Calculated properties

DFT (PBEsol) predicts that GeZrO4 (P-4m2, #115) (remark: doubtful) has a hole mass (harmonic mean over directions) of 1.658 m_e.